When Y6Co4NiPd (space group I4/mmm, No. 139) (+2.4% uniaxial strain parallel to [100]) is calculated with HSE06, the theoretical band gap is 0.0 eV.

When ZrWS4 (space group P-6m2, No. 187) is calculated with r2SCAN+D3(BJ), the theoretical band gap is 0.0 eV.

We ran GW (G0W0 from PBEsol) on CsCl-type VRu and found that its theoretical band gap is 0.0 eV. When it is measured, the band gap is 0 eV (CsCl type, a metal, no gap).

When CdPb3Se2STe (space group Cm, No. 8) (at the lattice parameters of CdHg3Se2STe) is calculated with HSE06, the theoretical band gap is 1.2 eV.

When Hg3STe2 (space group P6_3mc, No. 186) is calculated with HSE06, the theoretical band gap is 0.0 eV.

We ran HSE06 on SnReS2Se2 (space group P-6m2, No. 187) and found that its theoretical band gap is 0.0 eV.

We ran optPBE-vdW on FeSn4 (space group I4/mmm) and found that its theoretical band gap is 0.0 eV.

We ran DD-r2SCANH on K2PbHgCl6 (space group R3, No. 146) and found that its theoretical band gap is 4.0 eV.

When B4P2AsSb (space group Amm2, No. 38) (pressurized to 5 GPa) is calculated with r2SCAN, the theoretical band gap is 0.7 eV.

We ran HSE06 on LiNbO3-type ZnGeO3 (space group R3c, No. 161) and found that its theoretical band gap is 3.7 eV.

When HgI2Cl (space group P1, No. 1) is calculated with LDA, the theoretical band gap is 1.8 eV.

We ran evGW0@r2SCAN on Rb2Na2HfTe4 (space group C222) (on the lattice of Cs2Na2HfTe4) and found that its theoretical band gap is 3.9 eV.